First-principles data

According to r2SCAN+rVV10, In5As3Se3 (space group Pmm2, no. 25) (T = 300 K) has a cubic-to-harmonic force ratio in percent at classical thermal displacements of 19, a % of heat-carrying phonon scattering from 4ph processes of 35 and a percent of lattice heat conduction due to interband phonon tunneling of 3. According to r2SCAN with spin–orbit coupling, electrons in half-Heusler TaFeSb (space group F-43m) (remark: The undoped crystal's own electrons and holes change the coefficient by 10 μV/K or more up to 10¹⁸ per cm³ at 900 K, and the second set's often at heavier doping and lower temperature too. Those values hang on the gap, and on giving electrons and holes the same relaxation time. HSE06 gives these bands a gap of 1.57 eV) has a thermopower S with 1e+18 carriers/cm³ at 900 K of -516 uV/K, a thermopower S with 1e+19 carriers/cm³ at 900 K of -436 uV/K, a thermopower S with 1e+20 carriers/cm³ at 900 K of -249 uV/K and a thermopower S with 1e+21 carriers/cm³ at 900 K of -123 uV/K. According to DFT (r2SCAN), Eu2BN2I (space group P21/m) (remark: without LO-TO splitting) has a top zone-centre optical mode of 1729 cm-1. At the r2SCAN with spin–orbit coupling level, conduction-band electrons in BiSbO3 (space group Pnnm, no. 58) shows a thermopower S with 1e+18 carriers/cm³ at 600 K of -631 uV/K, a thermopower S with 1e+19 carriers/cm³ at 600 K of -433 uV/K, a thermopower S with 1e+20 carriers/cm³ at 600 K of -239 uV/K and a thermopower S with 1e+21 carriers/cm³ at 600 K of -80 uV/K. According to r2SCAN with spin–orbit coupling, SrCaSn (space group Pnma) (remark: The undoped crystal's own electrons and holes change the coefficient by 10 μV/K or more up to 10¹⁸ per cm³ at 600 K and up to 10¹⁹ at 900 K, and the second set's often at heavier doping and lower temperature too. Those values, of which some even have their sign reversed, hang on the gap, and on giving electrons and holes the same relaxation time. r2SCAN usually makes a gap too narrow. HSE06 gives these bands a gap of 0.64 eV) has a c-axis electrical conductivity per relaxation time σ/τ of the undoped material at room temperature of 1.4e-05 ×10¹⁸ per Ω m s, a c-axis electrical conductivity per relaxation time σ/τ of the undoped material at 600 K of 0.0097 ×10¹⁸ per Ω m s and a c-axis electrical conductivity per relaxation time σ/τ of the undoped material at 900 K of 0.13 ×10¹⁸ per Ω m s. At the DFT (r2SCAN) level, LaCuMgS3 (space group P2_1/m, no. 11) shows an rms atomic displacement of lanthanum per Cartesian direction at 298 K of 0.085 Å, an rms atomic displacement of copper per Cartesian direction at 298 K of 0.113 Å, an rms atomic displacement of magnesium per Cartesian direction at 298 K of 0.102 Å and an rms atomic displacement of sulfur per Cartesian direction at 298 K of 0.089 Å. According to r2SCAN+rVV10, germanium monoarsenide (GeAs) (space group R3m, no. 160) (T = 300 K) has a lattice thermal conductivity along the a axis of 44 W/(m K), a lattice contribution to the b-axis thermal conductivity of 44 W/(m K) and a c-axis lattice thermal conductivity of 2.9 W/(m K). At the DFT (r2SCAN) level, BaSn3O4 (space group P-62c) shows a largest squared electromechanical coupling factor for thickness-shear vibration of 2.3 %, a max. e31,f (clamped film) of 0.26 C m⁻² and a highest figure of merit for piezoelectric energy harvesting of 0.6 GPa. At the DFT (r2SCAN) level, Pr3UO6Cl3 (space group P6_3/m, no. 176) (T = 300 K) shows a v_median of heat carriers along the axis of largest κ of 1.9 km/s and a median relaxation time τ of the heat carriers in the direction of maximum thermal conductivity of 5.2 ps. According to DFT (r2SCAN), Li2CdSiO4 (space group Pnma, no. 62) (remark: without LO-TO splitting) has a top zone-centre optical mode of 967 cm-1. At the DFT (r2SCAN) level, KCuO (space group I4/mmm, no. 139) shows an electron Fröhlich parameter α_e of 2.11, a stabilisation energy of the electron polaron of 62 meV, an electron-polaron mass m_pol of 0.93 mₑ, a Fröhlich electron-phonon coupling parameter for holes of 6.19 and a mean LO phonon frequency ω_LO of 28 meV. At the DFT (r2SCAN) level, niggliite (PtSn) shows an rms atomic displacement of platinum per Cartesian direction at 298 K of 0.082 Å and an rms atomic displacement of tin per Cartesian direction at 298 K of 0.081 Å. According to DFT-PBEsol, Fe8Pt (space group I4/mmm, no. 139) has a majority-spin plasma energy of 4.9 eV, a majority-spin density of states at the Fermi level of 0.56 per eV per atom, an e–ph coupling parameter λ_maj of majority-spin electrons of 0.23, a transport e-ph coupling strength of majority-spin electrons of 0.25, a minority-spin plasma energy of 2.6 eV and a Fermi-level DOS of minority-spin electrons of 0.38 per eV per atom. According to hybrid DFT (HSE06), γ-selenious anhydride (space group Pmc2_1, no. 26) has an optical dielectric constant of 3.78, an optical index n of 1.94, a refractive index anisotropy (Δn) of 0.315, a below-bandgap Fresnel reflectance of 0.103 and an α_e of 4.79 Å³ per formula unit. Experimentally, SeO2 (P42/mbc) has a refractive index of 1.76 (at 589 nm) and a size of the birefringence of 0.03 (at 589 nm). According to r2SCAN+rVV10, MnAl2Te4 (space group I-4, no. 82) (T = 600 K) has a κ_L of 2.2 W/(m K), a lattice contribution to thermal conductivity in the isotopically pure limit of 2.2 W/(m K), a lattice thermal conductivity at a grain size of 100 nm of 1.5 W/(m K), a phonon thermal diffusivity D_ph of 1.7 mm²/s, a volumetric heat capacity at constant volume of 1.29 MJ/(m³ K) and a specific-heat-weighted anharmonic phonon linewidth in percent of frequency of 2.2. At the r2SCAN+rVV10 level, ZnGa2TeSe3 (space group P1) (at 300 K) shows a cutoff frequency for 50% of the phonon heat transport in 100 nm grains of 48 cm-1 and a cutoff frequency for 90% of the phonon heat transport in 100 nm grains of 86 cm-1.